Calculated properties

1. HfSnO$_4$ in I$\bar{4}$m2, #119, Sn 3d5/2 core-level photoemission: HSE06 electron binding energy with the valence band edge E$_v$ taken as zero 480.73 eV
2. ordered Ga$_{0.25}$Al$_{0.75}$N in Pmn2$_1$, #31, Ga 2p3/2 core-level photoemission: HSE06 electron binding energy with the valence band edge E$_v$ taken as zero 1112.06 eV
3. MgO, O 1s core-level photoemission, reference: IrO2, in space group 136: r2SCAN electron binding energy with the valence band edge E$_v$ taken as zero 528.31 eV, core-level shift -1.69 eV, initial-state shift -4.25 eV, final-state contribution to the CLS 2.56 eV
4. La$_2$Cu$_2$O$_5$ in Pbam, #55, O 1s core-level photoemission: HSE06 electron binding energy with the valence band edge E$_v$ taken as zero 526.98 eV
5. Ca$_3$SiO in Imma, #74, Ca 2p core-level photoemission, reference: calcium, in space group 225: r2SCAN electron binding energy with the valence band edge E$_v$ taken as zero 345.87 eV, core-level shift -0.33 eV, initial-state shift -1.17 eV, final-state contribution to the CLS 0.84 eV
6. BiInO3 in Pna21, Bi 4f7/2 core level: HSE06 electron binding energy with the valence band edge E$_v$ taken as zero 155.40 eV
7. Sr2ScAlS5 in Cmc21, S 2p core level, reference: 2H-TaS2, in space group 194: r2SCAN electron binding energy with the valence band edge E$_v$ taken as zero 160.18 eV, core-level shift -0.63 eV, initial-state shift -1.55 eV, final-state contribution to the CLS 0.92 eV
8. SrCu2O2 in I41/amd, O 1s core level: HSE06 electron binding energy with the valence band edge E$_v$ taken as zero 528.09 eV
9. Sb$_2$TeSe$_2$ in R3m, #160, Te 3d core-level photoemission, reference: NiTe2, in space group 164: r2SCAN electron binding energy with the valence band edge E$_v$ taken as zero 572.48 eV, core-level shift -0.14 eV, initial-state shift -0.45 eV, final-state contribution to the CLS 0.31 eV
10. CaNi$_4$O$_8$ in R$\bar{3}$m, #166, Ca 2p3/2 core-level photoemission: HSE06 electron binding energy with the valence band edge E$_v$ taken as zero 343.69 eV
11. La$_3$Au$_3$Bi$_4$ in I$\bar{4}$3d, #220, Bi 4f core-level photoemission, reference: bismuth, in space group 166: r2SCAN electron binding energy with the valence band edge E$_v$ taken as zero 156.28 eV, core-level shift -0.72 eV, initial-state shift -0.65 eV, final-state contribution to the CLS -0.07 eV
12. wurtzite-stannite Cu$_2$ZnSnS$_4$, Cu 2p core-level photoemission, reference: copper, in space group 225: r2SCAN electron binding energy with the valence band edge E$_v$ taken as zero 932.31 eV, core-level shift -0.39 eV, initial-state shift -1.30 eV, final-state contribution to the CLS 0.92 eV